{"compound": "Ga4Al4As5Sb3", "space_group": "P3m1", "system": "substitutional Zn on the Ga site (site 2 of 4), 1 out of 12", "method": "GGA-PBEsol", "substitution energy [eV]": 0.44}
{"compound": "CrFeNi6", "space_group": "P4/mmm", "system": "neutral Cr-on-Ni antisite defect (next to 4 Cr and 8 Ni), 32-atom host supercell, chemical potentials taken from the elemental phases", "method": "r²SCAN+rVV10", "formation energy [eV]": 0.90}
{"compound": "SrPtH4", "space_group": "Immm", "system": "(001) surface, 10.5 Å film", "method": "HSE", "ionization potential [eV]": 6.72}
{"compound": "Ti4CuZn(110) surface", "space_group": "P4/mmm", "system": "slab thickness = 4.1 Å", "method": "MACE-MPA-0 (machine-learned potential)", "surface energy [J/m2]": 1.59}
{"compound": "In2GaBAs4", "space_group": "Pm", "system": "Se substituting for As (site 7 of 8), 1 in 16", "method": "HSE", "computed gap between filled and empty levels [eV]": 0.000}
{"compound": "TiTaN", "space_group": "P3m1", "method": "PET-OMAD-S (machine-learned potential)", "shear modulus (Hill average) [GPa]": 99.59, "Young's modulus (Hill average) [GPa]": 259.2, "elastic constant C11 [GPa]": 386.5, "elastic constant C12 [GPa]": 120.8, "elastic constant C13 [GPa]": 144.2, "elastic constant C33 [GPa]": 366.1}
{"compound": "HfGe2BiO8", "system": "(100) film, about 10 Å thick, with S for the outermost O", "method": "HSE", "remark": "doubtful", "density of states within about 0.2 eV of the Fermi level [states/eV per atom]": 0.213}
{"compound": "Ga5As2Sb3(100) surface", "space_group": "I-4m2", "system": "slab thickness = 8.4 Å", "method": "r²SCAN", "electron affinity [eV]": 4.01}
{"compound": "NiRh3Ag2Cu6", "space_group": "I4mm", "method": "r²SCAN", "formation energy [eV/atom]": 0.12}
{"compound": "Nb4AsP3", "space_group": "Pmm2", "system": "Mo substituting for Nb (site 1 of 6), 1 in 16", "method": "BLYP", "remark": "doubtful: it includes the strain energy of another functional's geometry", "substitution energy [eV]": 0.75}
{"compound": "Sn2PtSe6", "space_group": "P-31m", "system": "2D sheet, 2-layer-thick film", "method": "rVV10", "electron affinity [eV]": 4.89}
{"compound": "AgCu3Al6", "space_group": "P3m1", "method": "optB88-vdW", "density of states within about 0.4 eV of the Fermi level [states/eV per atom]": 0.296}